Computed values

Q: What does HSE06 on r²SCAN geometries give for an O atom (bonded to 2 Ga and 1 Zn; 2.72 Å from the defect) at interstitial H (charge +1; as a hydroxyl; nearest metals In at 2.6 Å, In at 2.7 Å, Ga at 3.0 Å, Ga at 3.1 Å and Zn at 3.1 Å) in a-InGaZnO₄ (low density, 5.24 g/cc) (remark: such values missed their lab check; a learned potential made the glass)?
A: The ¹⁷O C_Q is 4.87 MHz.